Computed values

NpAuRb2O6 (I4/mmm) was studied in DFT-r2SCAN, where its mean Bader charge (Rb) equals 0.88 e, its mean Bader charge (Au) equals 1.26 e, its mean Bader charge (Np) equals 2.92 e and its mean Bader charge (O) equals -0.99 e. Fr2NaAlH6 (Fm-3m) was studied in DFT-r2SCAN, where its formation energy equals -0.3 eV/atom.